Simulation summary

Formula, Case, Theory, Remark, Mean ICOHP of the intact back bonds to Al before the modification (lifted surface O bonded to 1 H of the added atoms) [eV]
surface obtained by adsorbing 7.2 HCl per nm² on bare a-Al₂O₃, 1.11 nm² cell, r2SCAN+rVV10, "a rebuilt layer, which a real surface needn't reach; from a provisional projection; one patch of a glass that a learned potential made", -6.84